First-principles data

Crystal, Case, Functional, Remark, Atoms-in-molecules (AIM) charge on the Te undergoing attack [e], Atoms-in-molecules (AIM) net charge of the leaving oxygen [e], net Bader charge on the reacting molecule's O [e], QTAIM charge of the transferred H atom [e]
amorphous phase of TeO2, "reaction Te-O + H2O → Te-OH + H-O of one molecule with one Te-O bond, reacted configuration for one typical 2.13 Å bond, starting first shell of attacked Te: 4 O, of departing O: 2 Te, starting angle at O 132°", r²SCAN+rVV10, a learned potential made the glass; other bonds change too, 2.37, -1.22, -1.27, 0.65